First-principles data

[r²SCAN] IrPdSi2Y [I-4m2]: C_abs/V of a small sphere in water (400–700 nm) = 22 μm²/μm³, C_abs/V of a small sphere in water (700–1350 nm) = 5.0 μm²/μm³
[r²SCAN] InIrNb [P-62m]: C_abs/V of a small sphere in water (400–700 nm) = 9.8 μm²/μm³, C_abs/V of a small sphere in water (700–1350 nm) = 2.9 μm²/μm³